Calculated properties

When an adlayer of MoCp on Si-terminated hexagonal MoSi2(10-11) (1.78 nm² cell) is calculated with rev-vdW-DF2 (remark: not checked against measurements; the surface itself rearranges; at best metastable in rev-vdW-DF2; may be far too high, as forms that rebuild the surface were set aside), the mean formation energy per adsorbate (5.6 per nm², against Mo(s), CH4(g) and H2(g)) is 5.91 eV.
We ran r2SCAN+rVV10//rev-vdW-DF2 on atomic titanium adsorbed as a layer on Al-terminated Al₃Ti(110) (1.4 nm² cell) (remark: not checked against measurements; the surface itself rearranges; may include the slab's own magnetism; the program warned about an electronic state) and found that its mean formation energy per adsorbate (17.1 per nm², against Ti(s)) is 0.26 eV.
When CN(ads) on δ-Ni₂Si(100), Ni termination, axes chosen so that b < a < c (1.05 nm² cell) is calculated with r2SCAN+rVV10//rev-vdW-DF2 (remark: not checked against measurements; the surface itself rearranges; at best metastable in rev-vdW-DF2), the mean formation energy per adsorbate (9.6 per nm², against CH4(g), NH3(g) and H2(g)) is 3.15 eV.
When atomic oxygen adsorbed as a layer on Ru(101̄5) (1.35 nm² cell) is calculated with RPBE//rev-vdW-DF2 (remark: the surface itself rearranges), the mean formation energy per adsorbate (21.4 per nm², against O2(g)) is -1.27 eV.
When N(CH₃)₂ adlayer on the Al-terminated Al₃Ta (110) facet (1.4 nm² cell) is calculated with RPBE//rev-vdW-DF2 (remark: not checked against measurements), the mean formation energy per adsorbate (5.7 per nm², against CH4(g), NH3(g) and H2(g)) is 2.68 eV.
When an adlayer of Cp on Mo/N-terminated β-Mo2N(001) (1.62 nm² cell) is calculated with optB88-vdW//rev-vdW-DF2 (remark: not checked against measurements), the mean formation energy per adsorbate (0.6 per nm², against CH4(g) and H2(g)) is 3.87 eV, the mean formation energy per adsorbate (1.2 per nm², against CH4(g) and H2(g)) is 3.89 eV, the mean formation energy per adsorbate (1.9 per nm², against CH4(g) and H2(g)) is 3.90 eV, the mean formation energy per adsorbate (2.5 per nm², against CH4(g) and H2(g)) is 4.03 eV, the mean formation energy per adsorbate (3.1 per nm², against CH4(g) and H2(g)) is 4.14 eV and the mean formation energy per adsorbate (3.7 per nm², against CH4(g) and H2(g)) is 4.26 eV.
When F adatoms on the Si-terminated (011) surface of MnP-type RhSi (axes b < a < c) (1.58 nm² cell) is calculated with r2SCAN+rVV10//rev-vdW-DF2 (remark: not checked against measurements; the surface itself rearranges; lies above a mixture of thinner and denser layers in rev-vdW-DF2; may be far too high, as forms that rebuild the surface were set aside), the mean formation energy per adsorbate (10.1 per nm², against F2(g)) is -3.87 eV.
When an adlayer of Cp on Rh(111) (1.01 nm² cell) is calculated with r2SCAN+rVV10//rev-vdW-DF2 (remark: not checked against measurements; the slab's lower magnetic state isn't used), the mean formation energy per adsorbate (1.0 per nm², against CH4(g) and H2(g)) is 4.02 eV, the mean formation energy per adsorbate (2.0 per nm², against CH4(g) and H2(g)) is 4.13 eV, the mean formation energy per adsorbate (3.0 per nm², against CH4(g) and H2(g)) is 4.30 eV and the mean formation energy per adsorbate (4.0 per nm², against CH4(g) and H2(g)) is 4.70 eV.
We ran rev-vdW-DF2 on an adlayer of NH on Sc/Si-terminated ScSi(010) (axes c < a < b) (1.16 nm² cell) (remark: not checked against measurements; the surface itself rearranges; at best metastable in rev-vdW-DF2; may be far too high, as forms that rebuild the surface were set aside) and found that its mean formation energy per adsorbate (13.8 per nm², against NH3(g) and H2(g)) is -0.39 eV.
We ran r2SCAN+rVV10//rev-vdW-DF2 on atomic aluminum adsorbed as a layer on Co(0001) (0.85 nm² cell) (remark: not checked against measurements; lies above a mixture of thinner and denser layers in rev-vdW-DF2) and found that its mean formation energy per adsorbate (4.7 per nm², against Al(s)) is -0.39 eV.
We ran RPBE//rev-vdW-DF2 on SiCl adlayer/HfSi(210) (Si-terminated, b < c < a) (1.07 nm² cell) (remark: not checked against measurements; lies above a mixture of thinner and denser layers in rev-vdW-DF2) and found that its mean formation energy per adsorbate (5.6 per nm², against SiH4(g), HCl(g) and H2(g)) is -0.71 eV.
We ran RPBE//rev-vdW-DF2 on adsorbed Al(CH₃) on the Al/Ir-terminated (110) surface of IrAl (1.02 nm² cell) (remark: not checked against measurements) and found that its mean formation energy per adsorbate (1.0 per nm², against Al(s), CH4(g) and H2(g)) is -1.00 eV, its mean formation energy per adsorbate (2.9 per nm², against Al(s), CH4(g) and H2(g)) is -0.93 eV, its mean formation energy per adsorbate (3.9 per nm², against Al(s), CH4(g) and H2(g)) is -0.88 eV, its mean formation energy per adsorbate (5.9 per nm², against Al(s), CH4(g) and H2(g)) is -0.75 eV, its mean formation energy per adsorbate (6.8 per nm², against Al(s), CH4(g) and H2(g)) is -0.58 eV and its mean formation energy per adsorbate (7.8 per nm², against Al(s), CH4(g) and H2(g)) is -0.38 eV.